Compound  Case  Method  Ionization energy [eV]
Cs4KH5  (11-20) film, about 9 Å thick (on the ordered crystal's own axes)  r2SCAN  3.12